DFT results

At the HSE level, pyrochlore In2Ge2O7 shows a computed band-gap energy of 3.1 eV. Measurements on In2Ge2O7 (C2/m) find a band gap of 4.43 eV.

At the HSE level, BeTa2O6 (R32) shows a computed band-gap energy of 4.8 eV.

According to r²SCAN, Sn2TcO6 (Pbcn) has a computed band-gap energy of 1.6 eV.

At the QSGW level, Cd3SeS2 (Cmc2_1) shows a computed band-gap energy of 2.8 eV.

According to r²SCAN, ScSi3N5 (Pna2_1) has a computed band-gap energy of 2.9 eV.

At the HSE level, Cu6W4O15 (C2/m) shows a computed band-gap energy of 1.3 eV.

According to r2SCAN+U, Fe2CrVO6 (R3) has a computed band-gap energy of 1.0 eV.

At the r2SCAN0 level, CsPO3 (Pma2) shows a computed band-gap energy of 8.0 eV.

At the r²SCAN level, MoNi4P (P2_1/m) shows a computed band-gap energy of 0.0 eV.

At the HSE level, LiCuPO4 (P21/c) shows a computed band-gap energy of 3.9 eV.

According to r2SCAN+rVV10, Sn3NbTe5 (P3) has a computed band-gap energy of 0.0 eV.

At the r²SCAN level, Ca3(O3)(SeO3)3 (P1) shows a computed band-gap energy of 0.8 eV.

At the HSE level, Cu5O4 (P-1) shows a computed band-gap energy of 1.8 eV.

At the r2SCAN+rVV10 level, Bi2Po2Te (R-3m) (remark: without spin-orbit coupling) shows a computed band-gap energy of 0.3 eV.

At the r²SCAN level, SrCoSb2S5 (I4/mcm) shows a computed band-gap energy of 0.8 eV.

At the r2SCAN+U level, CrF3 (Pnma) shows a computed band-gap energy of 3.5 eV.

According to HSE06+D3, Tl4In2Se5 (P4132) has a computed band-gap energy of 1.2 eV.

According to HSE, ZnMnSn2N4 (I-4) has a computed band-gap energy of 0.8 eV.

According to r²SCAN, SrCaAu2As2 (P-3m1) has a computed band-gap energy of 0.0 eV.

At the HSE level, Ac5Ge8 (Fdd2) shows a computed band-gap energy of 0.0 eV.

At the HSE level, antifluorite Na2O shows a computed band-gap energy of 3.5 eV.

At the DD-r2SCANH level, ScF3 (P-62c) shows a computed band-gap energy of 12.8 eV.

At the HSE level, LiAlW2N4 (Pnnm) shows a computed band-gap energy of 1.3 eV.

According to r2SCAN+rVV10, Co2GeTe5 (Pbam) has a computed band-gap energy of 0.0 eV.

According to r²SCAN, Ti2NbCr3Si3 (Amm2) has a computed band-gap energy of 0.0 eV.

At the GW (G0W0@r2SCAN) level, Tm2S3 (P-62m) (remark: 4f levels left out) shows a computed band-gap energy of 2.3 eV. Measurements on Tm2S3 (cubic) find a band gap of 2.43 eV.

At the HSE level, LaMoO3 (Pnma) shows a computed band-gap energy of 2.6 eV.

According to r²SCAN, LiLa2Rh4As3 (P-4m2) has a computed band-gap energy of 0.0 eV.

According to an optimally tuned hybrid, CaF2 (P6/mmm) has a computed band-gap energy of 11.1 eV. In experiments on CaF2 (Fm-3m), the band gap is 12.0 eV (approximate value).

At the r²SCAN level, CoPt4Al3 (I4/mmm) shows a computed band-gap energy of 0.0 eV.

According to r²SCAN, K2Na2Nb2VMoO12 (P4mm) (treated as non-magnetic) has a computed band-gap energy of 0.0 eV.

At the r2SCAN+rVV10 level, PNSe (R3m) (treated as non-magnetic) shows a computed band-gap energy of 1.9 eV.